Computed values

## InGaAs2 in Pmn21, on the lattice of InGaP2
DFT (r2SCAN) results
mean distance to the nearest neighbour: 2.410 Å
mean distance from the As site to its 4 nearest neighbours: 2.462 Å

## WVCN in No. 156, using the NbWCN cell parameters
DFT (PBEsol) results
mean distance to the nearest neighbour: 2.200 Å
mean distance from the V site to its 6 nearest neighbours: 2.210 Å

## AsSbSe3, sheet
DFT (PBEsol) results
mean distance to the nearest neighbour: 2.719 Å
height between the outermost atoms: 6.633 Å
lattice constant a: 3.867 Å
mean distance from the As site to its 6 nearest neighbours: 2.719 Å

## V2ErYO8 in No. 82, (001)-plane biaxial strain: +3%, cell clamped out of plane
DFT (PBEsol) results
mean distance to the nearest neighbour: 1.846 Å
shortest distance from Er to its first shell of neighbours: 2.373 Å
longest distance from Er to its first shell of neighbours: 2.423 Å

## Pt5Ba in No. 191, (0001)-plane biaxial strain: -1.5%, cell clamped out of plane
DFT (r2SCAN) results
mean distance to the nearest neighbour: 2.761 Å
shortest distance from Pt to its first shell of neighbours: 2.678 Å
longest distance from Pt to its first shell of neighbours: 2.750 Å

## NiPdCo in No. 156, (11-20)-plane biaxial strain: +3%, cell clamped out of plane
DFT (PBEsol) results
mean distance to the nearest neighbour: 2.500 Å
shortest distance from Co to its first shell of neighbours: 2.455 Å
longest distance from Co to its first shell of neighbours: 2.696 Å

## Ba2SnO4 in I4/mmm, on the lattice of Ba2PbO4
DFT (PBEsol) results
mean distance to the nearest neighbour: 2.263 Å
mean distance from the Sn site to its 6 nearest neighbours: 2.127 Å

## TaCd3 in Pm-3m, +1% biaxial strain in the (001) plane, other dimensions held
DFT (r2SCAN) results
mean distance to the nearest neighbour: 3.030 Å
shortest distance from Cd to its first shell of neighbours: 3.030 Å
longest distance from Cd to its first shell of neighbours: 3.045 Å

## In2Si2O7 (indium pyrosilicate) in No. 12, using the Y2Si2O7 cell parameters
DFT (r2SCAN) results
mean distance to the nearest neighbour: 1.752 Å
mean distance from the In site to its 6 nearest neighbours: 2.252 Å

## HfSiO4 (hafnium orthosilicate) in No. 31, using the GeSiO4 cell parameters
DFT (PBEsol) results
mean distance to the nearest neighbour: 1.796 Å
mean distance from the Hf site to its 6 nearest neighbours: 1.966 Å

## GaB4N3As2 in No. 160, using the GaB4N3P2 cell parameters
DFT (PBEsol) results
mean distance to the nearest neighbour: 1.650 Å
mean distance from the As site to its first shell of neighbours: 1.926 Å

## HgGa in No. 198, using the AgHg cell parameters
DFT (PBE) results
mean distance to the nearest neighbour: 2.899 Å
mean distance from the Ga site to its 7 nearest neighbours: 2.956 Å

## K2AgGaF6 in Fm-3m
DFT (PBEsol) results
remark: doubtful
mean distance to the nearest neighbour: 2.171 Å
mean distance from the Ga site to its 6 nearest neighbours: 1.903 Å

## Al3NPAs in No. 156, +1.2% uniaxial strain parallel to [0001]
DFT (PBEsol) results
remark: doubtful: the k-mesh, or the interpolation on it, may be too coarse
mean distance to the nearest neighbour: 2.150 Å
shortest distance from P to its first shell of neighbours: 2.295 Å
longest distance from P to its first shell of neighbours: 2.368 Å

## CrSBr in Pmmn, +1.6% uniaxial strain along [001], other dimensions held
rev-vdW-DF2 results
mean distance to the nearest neighbour: 2.424 Å
shortest distance from S to its first shell of neighbours: 2.381 Å
longest distance from S to its first shell of neighbours: 2.394 Å

## CrMnS2Br2, nanosheet, using the CoCrS2Br2 cell parameters
DFT (PBEsol) results
mean distance to the nearest neighbour: 2.352 Å
height between the outermost atoms: 5.598 Å
mean distance from the Mn site to its 6 nearest neighbours: 2.358 Å

## PtCs2Br3F3 in No. 42, using the Cs2PtCl3F3 cell parameters
DFT (r2SCAN) results
mean distance to the nearest neighbour: 2.435 Å
mean distance from the Br site to its first shell of neighbours: 2.445 Å

## PbScSe2I in No. 119, using the ScSnSe2I cell parameters
DFT (PBEsol) results
mean distance to the nearest neighbour: 2.731 Å
mean distance from the Pb site to its 6 nearest neighbours: 3.043 Å

## LaN (lanthanum mononitride) in No. 225, using the PrN cell parameters
DFT (PBE) results
mean distance to the nearest neighbour: 2.535 Å
mean distance from the La site to its 6 nearest neighbours: 2.535 Å

## BiFeO3 (BFO) in No. 161, (10-10)-plane biaxial strain: +2%, cell clamped out of plane
DFT (LDA) results
mean distance to the nearest neighbour: 2.009 Å
shortest distance from O to its first shell of neighbours: 1.919 Å
longest distance from O to its first shell of neighbours: 1.979 Å

## Pd3Pt3Fe2 in No. 99, using the Fe2Pt3Ni3 cell parameters
DFT (PBEsol) results
mean distance to the nearest neighbour: 2.579 Å
mean distance from the Pd site to its 12 nearest neighbours: 2.603 Å

## Bi2TeI2, nanosheet
DFT (LDA) results
mean distance to the nearest neighbour: 3.170 Å
height between the outermost atoms: 6.117 Å
lattice constant a: 4.821 Å
mean distance from the Bi site to its 6 nearest neighbours: 3.176 Å

## TiAl3 (titanium trialuminide) in No. 139, using the HfAl3 cell parameters
DFT (PBEsol) results
mean distance to the nearest neighbour: 2.806 Å
mean distance from the Ti site to its 12 nearest neighbours: 2.877 Å

## Be4HfTi3Si4 in P2/m, +4.5% shear strain between [010] and [001]
DFT (PBEsol) results
mean distance to the nearest neighbour: 2.281 Å
shortest distance from Si to its first shell of neighbours: 2.097 Å
longest distance from Si to its first shell of neighbours: 2.139 Å

## GeSi5N8 in No. 6, +2% [010] uniaxial strain, lateral dimensions fixed
DFT (r2SCAN) results
mean distance to the nearest neighbour: 1.743 Å
shortest distance from N to its first shell of neighbours: 1.718 Å
longest distance from N to its first shell of neighbours: 1.838 Å

## AsTaO4 in No. 65, using the SbTaO4 cell parameters
DFT (PBE) results
mean distance to the nearest neighbour: 2.076 Å
mean distance from the As site to its 6 nearest neighbours: 2.254 Å

## Nb2TaPO10 in No. 99, using the TaNb2VO10 cell parameters
DFT (PBEsol) results
mean distance to the nearest neighbour: 1.820 Å
mean distance from the P site to its 5 nearest neighbours: 1.697 Å

## WReSe4 in P-6m2, on the lattice of WReS4
rev-vdW-DF2 results
mean distance to the nearest neighbour: 2.515 Å
mean distance from the Se site to its 3 nearest neighbours: 2.515 Å

## perovskite rubidium manganese trifluoride in No. 221, (001)-plane biaxial strain: +2.4%, cell clamped out of plane
DFT (r2SCAN) results
mean distance to the nearest neighbour: 2.315 Å
shortest distance from Rb to its first shell of neighbours: 3.024 Å
longest distance from Rb to its first shell of neighbours: 3.060 Å

## MgSn2O3 in P21/m, +2.4% uniaxial strain along [010], other dimensions held
PBE+D3(BJ) results
mean distance to the nearest neighbour: 2.091 Å
shortest distance from Mg to its first shell of neighbours: 1.991 Å
longest distance from Mg to its first shell of neighbours: 2.060 Å

## GeS (germanium(II) sulfide) in No. 62, using the GeSe cell parameters
rVV10 results
mean distance to the nearest neighbour: 2.465 Å
mean distance from the S site to its 3 nearest neighbours: 2.527 Å

## HfWCGe in R3m, on the lattice of HfWCSi
DFT (PBEsol) results
mean distance to the nearest neighbour: 2.279 Å
mean distance from the Ge site to its 6 nearest neighbours: 2.737 Å